DFT results

| Formula | Space group | Case | Theory | Remark | Result |
|---|---|---|---|---|---|
| clean Si(001)-2×1 having a lone germanium atom in the subsurface position just under the site | - | reaction BH3(g) → BH2* + H* (dissociative adsorption) at the two atoms of one dimer (bare Si and bare Si), 2.36 nm² surface cell | HSE06-D3(BJ)//r2SCAN+rVV10 | r2SCAN+rVV10 missed its lab check on barriers | activation energy from the adsorbed state 0.07 eV; apparent activation energy (TS relative to the separated reactants) -2.07 eV; E$_{a}$,rev 0.02 eV |
| a 4-atom Mo cluster on bare TiC(100) | - | lowest form found, unreacted with the surface | r2SCAN+rVV10 | this method missed its lab check | binding energy per atom relative to isolated adatoms (positive = bound) 1.17 eV; energy per atom above the bulk-metal reference 1.51 eV; E$_{b}$ = (E$_{slab}$ + n E$_{atom}$ − E$_{cluster}$/slab)/n 4.47 eV; ΔE of fission into supported clusters of size 2 and 2 3.16 eV |
| gaseous BeCl2⁺ | - | doublet, cation of: beryllium dichloride | ωB97X-D3(BJ) | - | mode 1 harmonic frequency (4 modes sorted low to high) 60 1/cm; mode 2 harmonic frequency (4 modes sorted low to high) 137 1/cm; mode 3 harmonic frequency (4 modes sorted low to high) 245 1/cm; mode 4 harmonic frequency (4 modes sorted low to high) 745 1/cm |
| anatase TiO2 with 2 In for Ti and 1 O vacancy in 8 formula units | - | lowest arrangement found, stress-free, space group P1 | DD-PBE0 on r2SCAN+rVV10 geometries | not checked against measurements; the anatase cell is probably only metastable; the anatase cell is partly reconstructed | calculated band gap 4.44 eV |
| RhSi grain boundary (MnP structure type, asymmetric, 42°, planes (5 -1 2)/(2 -1 -1)) | - | - | DFT-PBEsol | not checked against measurements; a lower structure may exist | grain boundary energy 1.15 J/m2 |
| an adlayer of NH on Al/Co-terminated CoAl(110) | - | 0.91 nm² cell | r2SCAN+rVV10//rev-vdW-DF2 | not checked against measurements; the surface itself rearranges; the slab's lower magnetic state isn't used | E$_{f}$ per adsorbate at 13.2 nm⁻² (average, referenced to NH$_{3}$(g) and H$_{2}$(g)) -0.18 eV |
| gaseous TiF2Cl2⁻ | - | doublet, anion of: dichlorodifluorotitanium | ωB97X-D3(BJ) | - | zero-point vibrational energy 0.168 eV; lowest harmonic frequency 76 1/cm; largest harmonic wavenumber 668 1/cm |
| bare NiSi (010) substrate (Pnma axes, b < a, c) | - | C atom (in CF; bonded to F, and to 2 Si and Ni of the surface) of reacted CF2 (split into CF (on Ni and Si) and F (on Si)), adsorption density 0.89 nm⁻² | r2SCAN+rVV10 | the thin slab distorts; the surface is metastable, as it has a lower form; other products may be lower | C–F bond length 1.37 Å; closest C–Si contact distance to the surface 1.87 Å; longest adsorbate–surface C–Si bond 1.91 Å; adsorbate–substrate bond distance d(C–Ni) 2.12 Å; height above the topmost non-hydrogen atom of the adsorbate-free surface 1.0 Å |
| gas-phase reaction InH2(SMe) → InH + MeSH | - | - | ωB97M(2)//PBE0-D3(BJ) | not checked against measurements | ΔH$_{rxn}$ at 298 K 88.6 kJ mol⁻¹ |
| clean Mo(110) | - | one impact of a neutral 5 eV H atom, incident along the normal, on a line that passes 0.87 Å from Mo at the top and 0.84 Å from Mo 2.1 Å below the top, slab at 0 K, at the moment of the greatest force on the projectile | r2SCAN molecular dynamics | one trajectory, not a mean; leaves out the loss to the electrons, which may be larger | net force on the projectile 19.0 eV/Å; separation between the projectile and its nearest Mo neighbour 1.22 Å; depth of the projectile relative to the highest host atom (positive below, negative above) -0.75 Å |
| the aqueous cleavage of the Al-O bond of Al(OH)F(H2O)-OAl(OH)2(H2O) (a cluster model of Al2O3) by OH⁻ | - | 3 further explicit waters, etchant at 1 mol/L, hydrolysis | PBE0-D3(BJ)/SMD//B3LYP-D4 | this method missed its lab check; the metal has fewer neighbors than in many solids, so may react far more easily than its film; the metal may hold too few waters; ωB97M-V's barriers on metals are below measured ones; forms with a further bridge, which can be much lower, were left out | ΔG‡(25 °C, largest rise from reactants or any earlier minimum) 32.7 kJ mol⁻¹; log10(k$_{Eyring}$/s⁻¹) per bond at 25 °C with 1 mol/L etchant 7.1 |
| TaSi2 | P6222 | Mn migration by the interstitial mechanism | optB86b-vdW on r2SCAN geometries | not checked against measurements | migration energy along [001] 2.28 eV; 3D migration barrier 2.64 eV; dissolution energy of Mn at the rate-limiting saddle point (reference: bulk manganese) 4.12 eV |
| isolated Sr⁰–Sb⁰ atom pair | - | zero of energy at infinitely separated atoms, lowest electronic state obtained | scalar-relativistic Hartree-Fock | not checked against measurements | interaction energy at a separation of 1.3 Å 82.05 eV; interaction energy at a separation of 1.4 Å 57.75 eV; interaction energy at a separation of 1.5 Å 40.84 eV; interaction energy at a separation of 1.6 Å 29.09 eV; interaction energy at a separation of 1.8 Å 15.22 eV; interaction energy at a separation of 2 Å 8.294 eV |
| isolated Ti⁰–Sn⁰ atom pair | - | lowest-energy state found, classical scattering from the repulsive branch, as a function of c.m. collision energy | scalar-relativistic Hartree-Fock | not checked against measurements | momentum-transport cross section for collisions at 100 eV 4.74 Å²; momentum-transport cross section for collisions at 300 eV 2.79 Å²; momentum-transport cross section for collisions at 1000 eV 1.44 Å²; momentum-transport cross section for collisions at 3000 eV 0.736 Å² |
| beta-Ga2O3 | C2/m | La on Ga's site, octahedral Ga site, neutral | DFT-r2SCAN | - | La displacement from the ideal lattice site 0.30 Å |
| vacuum-separated HfO$_{2}$ (-101) slab containing 8 cation layers and constructed from the monoclinic structure (space group P21/c) | - | clean surface | HSE06 on r2SCAN+rVV10 geometries | not checked against measurements; the k-mesh can miss a band edge | electron affinity E$_{vac}$ − E$_{C}$ (bulk E$_{C}$, avg. of both faces) 2.08 eV |
| the reaction Ni(CH3CH(CH3)NCHCHNC(CH3)CH3)* → Ni* + CH3CH(CH3)NCHCHNC(CH3)CH3* on Al/Ni-terminated NiAl(110) | - | - | RPBE//rev-vdW-DF2 | this method puts whole depositions too far uphill | reaction energy for separately adsorbed reactants and products 0.66 eV |
| the aqueous cleavage of the Si-C bond of Si(OH)2F-CH3 (a cluster model of a low-k organosilicate) by water | - | 3 further explicit waters, in pure water, direct path with no adduct | ωB97M-V/SMD//B3LYP-D4 | this method missed its lab check; the change with temperature is unreliable | ΔG‡(80 °C, largest rise from reactants or any earlier minimum) 196.2 kJ mol⁻¹; base-10 logarithm of the per-bond Eyring rate (s⁻¹) in neat water at 80 °C -16.2; ΔG‡(160 °C, largest rise from reactants or any earlier minimum) 211.5 kJ mol⁻¹; base-10 logarithm of the per-bond Eyring rate (s⁻¹) in neat water at 160 °C -12.6 |
| the second transition state in the aqueous cleavage of the B-O bond of [B(OH)3-OSiH3]⁻ (a cluster model of borosilicate glass) by OH⁻ | - | 3 further explicit waters, etchant at 1 mol/L, dissociative path; at this point: B-O forms | ωB97M-V/SMD//B3LYP-D4 | continuum solvation is poor at so high a charge | IAO partial charge of the central B 0.90 e; net atomic charge of the leaving O from IAO population analysis -1.05 e; WBI(B–O, forming) 0.21 |
| SiC adsorbed on Al-terminated γ-TiAl(110) | - | - | r2SCAN+rVV10//rev-vdW-DF2 | the same calculation in rev-vdW-DF2 missed its lab check; the slab's lower magnetic state isn't used | formation energy relative to CH$_{4}$(g), SiH$_{4}$(g) and H$_{2}$(g) 0.65 eV |
| the gas-phase addition MoO2Cl2 + H2O → MoO(OH)2Cl2 | - | - | ωB97M-V//ωB97X-D3(BJ) | not checked against measurements | activation enthalpy at 298 K relative to the separated reactants on the singlet surface 75.7 kJ mol⁻¹ |
| gas-phase reaction Ir(hfac)(CO)2 → Ir(CO)2 + hfac | - | hfac: hexafluoroacetylacetonate | a collision-limit estimate on CCSD(T)//PBE0-D3(BJ) with Lindemann falloff | not checked against measurements; spin-orbit coupling is treated only roughly | common logarithm of an upper bound to k in s⁻¹ at 300 °C, N$_{2}$ bath gas at 100 Pa -20.7 |
| ZrSi$_{2}$ | Cmcm | off-center Co on the Zr site | r2SCAN + defect scattering theory | not checked against measurements | Tr(Δρ$_{0}$)/(3c) (c → 0) 81.9 μΩ cm per at.%; dρ_0,a/dc (c → 0) 62.7 μΩ cm per at.%; residual resistivity increase per at.% of defects along [010], dilute limit 131 μΩ cm per at.%; specific residual resistivity along the c axis (dilute limit) 51.8 μΩ cm per at.% |
| β-SiC | - | Li in an interstitial position | HSE06 + a hydrogenic model with r2SCAN's band mass | a lower state may be missing; this method missed its lab check | (+1/0) CTL above the VBM 2.19 eV; (+1/0) CTL below the CBM 0.04 eV |
| a-InGaZnO$_{4}$ (low density, 4.75 g/cc) | - | O atom (bonded to 2 In and 1 Zn at 1.88 to 2.10 Å), pristine, quenched model 4 | r2SCAN with semicore states | such values missed their lab check; a learned potential made the glass | electric quadrupole coupling constant C_Q of the O-17 nucleus 5.37 MHz |
| Si(nPr)Cl3 adsorbed on bare RuO2(110) | - | coverage 0.85 per nm², intact | r2SCAN+rVV10 | this method missed its lab check; the slab's magnetism is unchecked; the slab's magnetism is probably much exaggerated; at best metastable, as a reacted form is lower in r2SCAN+rVV10 | adsorption energy (negative if bound) -1.56 eV |
| isolated Rb⁰–Y⁰ atom pair | - | most stable electronic state found within the spin-unrestricted approach | scalar-relativistic MP2 | unlike r2SCAN's | number of spin-up minus spin-down electrons with the atoms 0.3 Å apart 2; number of spin-up minus spin-down electrons with the atoms 0.9 Å apart 0.00; number of spin-up minus spin-down electrons with the atoms 1.2 Å apart 2; number of spin-up minus spin-down electrons with the atoms 1.3 Å apart 2; number of spin-up minus spin-down electrons with the atoms 1.4 Å apart 2; number of spin-up minus spin-down electrons with the atoms 1.5 Å apart 2 |
| wurtzite BeO | P6$_{3}$mc | C substituting for Be, defects of charge +2, no scattering by free electrons or holes, mean over crystal directions | PBEsol (partly with r2SCAN force constants) + T-matrix and Boltzmann transport | the same calculation in r2SCAN missed its lab check on dopants that give free carriers; the defect's scattering is probably a little low | κ$_{ph}$ (T = 300 K, n$_{def}$ = 1 × 10¹⁷ cm⁻³) 370 W m⁻¹ K⁻¹; lattice component of the thermal conductivity at 300 K with 1 × 10¹⁸ defects per cm³ 365 W m⁻¹ K⁻¹; phonon thermal conductivity at 300 K and a defect density of 1 × 10¹⁹ cm⁻³ 323 W m⁻¹ K⁻¹; lattice thermal conductivity κ$_{L}$ (300 K, 1e20 defects/cm³) 192 W m⁻¹ K⁻¹; κ$_{ph}$ (T = 300 K, n$_{def}$ = 1 × 10²¹ cm⁻³) 92.8 W m⁻¹ K⁻¹ |
| WF$_{6}$ adsorbed on the fluorinated α-Al$_{2}$O$_{3}$(0001) surface with a bridging F density of 15.3 nm⁻² | - | associative (non-dissociative) adsorption at 0.73 nm⁻² | ωB97M-V//r2SCAN+rVV10 | not checked against measurements | adsorption energy (negative if bound) -0.27 eV |
| adsorbed Ru atom on P-covered Ru(0001) (P coverage 5.9 nm⁻²) | - | surface cell area 1.02 nm² | rev-vdW-DF2 | the surface itself rearranges | d(Ru_ads–P_surf), shortest 2.25 Å; minimum Ru-Ru bond length between adsorbate and surface 2.59 Å |
| gas-phase dissociative ionization e⁻ + NHMe → CH2=NH + H⁺ + 2 e⁻ | - | parent molecule: methylaminyl radical | PBE0-D3(BJ)//ωB97X-D3(BJ) | not checked against measurements | thermodynamic threshold (T = 0 K) 15.09 eV |
| gaseous Sc(iPrCp)3 | - | - | PBE0-D3(BJ) | - | permanent electric dipole moment 0.26 D; HOMO energy level -5.18 eV; calculated ΔE$_{HOMO}$-LUMO 3.90 eV; ZPE 1329.2 kJ mol⁻¹; standard molar entropy at 298 K 712 J/(mol K); harmonic frequency of the strongest IR band 801 1/cm |